Computed values

amorphous form of InGaZnO₄, In atom (bonded to 6 O; 3.94 Å from the defect) at an O vacancy holding one H (charge +1; as H on metal; the missing O was bonded to 2 In and 2 Zn; nearest metals Zn at 1.9 Å, In at 2.0 Å, In at 2.4 Å, Zn at 2.5 Å and Zn at 3.8 Å) | HSE06 on r2SCAN geometries (remark: such values missed their lab check, which had only other elements; a learned potential made the glass) | indium-115 quadrupolar coupling C_Q -113 MHz